DFT results

When ScSiS3 (#162) is calculated with r2SCAN+rVV10, the density is 2.63 g/cm3, the formation energy ΔEcp relative to the most competing phases is 46 meV atom⁻¹ and the cohesion energy is 5.05 eV/atom. We ran r²SCAN on Sc2HfIr3 (#65) and found that its density is 13.79 g/cm3, its formation energy ΔEcp relative to the most competing phases is 23 meV atom⁻¹, its cohesion energy is 7.04 eV/atom and its DOS at EF is 0.51 per eV per atom. When SrWON2 (#144) is calculated with rev-vdW-DF2, the density is 8.14 g/cm3 and the formation energy ΔEcp relative to the most competing phases is -11 meV atom⁻¹. We ran r2SCAN+rVV10 on AuAlTe2 (I-42d) and found that its density is 6.73 g/cm3, its formation energy ΔEcp relative to the most competing phases is 47 meV atom⁻¹ and its cohesion energy is 3.44 eV/atom. When Ta2NbRh (#225) is calculated with r²SCAN, the density is 13.92 g/cm3, the formation energy ΔEcp relative to the most competing phases is 56 meV atom⁻¹, the cohesion energy is 7.24 eV/atom and the DOS at EF is 0.49 per eV per atom. When HfTi2TaN4 (#12) is calculated with r²SCAN, the density is 10.32 g/cm3, the formation energy ΔEcp relative to the most competing phases is 56 meV atom⁻¹, the cohesion energy is 7.09 eV/atom and the DOS at EF is 0.46 per eV per atom. When Cs2Cu2GeO4 (Fddd) is calculated with r2SCAN+U, the density is 4.16 g/cm3 and the formation energy ΔEcp relative to the most competing phases is 61 meV atom⁻¹. We ran r²SCAN on LiMn9Ge8Te18 (#65) and found that its density is 5.52 g/cm3, its formation energy ΔEcp relative to the most competing phases is 62 meV atom⁻¹, its cohesion energy is 3.17 eV/atom and its DOS at EF is 0.18 per eV per atom.